Simulation summary

Crystal  System  Method  Remark  Stable charge across the gap of amorphous In3GaZn2O8 [e]
H interstitial near the amorphous HfO₂/amorphous In₃GaZn₂O₈ interface  host a-In₃GaZn₂O₈, depth from interface 2: 3.6 Å, bonded neighbors: 1 O at q = +1, 1 Ga and 1 In at q = -1  HISS  one site in one model; shallow levels aren't counted  1